ScInS3 (space group C2/m)
functional: r2SCAN meta-GGA
net spin moment: 0.00 μB per atom

KAuS2 (space group Pmmm)
functional: HSEsol
calculated minimum vertical gap between the valence and conduction bands: 1.92 eV
crystal density: 4.86 g/cc
decomposition energy (negative if stable): 26 meV/atom